Computed values

| Compound | System | Theory | E_f [eV/atom] |
|---|---|---|---|
| GaCl₃ | free-standing 2D crystal | SevenNet-0 (machine-learned potential) | -1.1 |